Simulation summary

According to r²SCAN + spin-orbit coupling, Zn5TeSe4 (space group I-4m2) has a depth of the split-off band below the valence-band maximum of 0.53 eV, a spin-splitting energy ΔE (VB) of 0.00 meV and a magnitude of the conduction-band spin splitting of 0.00 meV.
According to r²SCAN + spin-orbit coupling, monoclinic Al2 Ga1 P3 (space group Cc, no. 9) has a depth of the split-off band below the valence-band maximum of 0.065 eV, a spin-splitting energy ΔE (VB) of 0.00 meV and a magnitude of the conduction-band spin splitting of 0.00 meV.